Computed values

Br$_{4}$K$_{2}$Sn [C2/m] | PBEsol | softest optical mode frequency at q = 0 (negative if unstable): 42.77 cm-1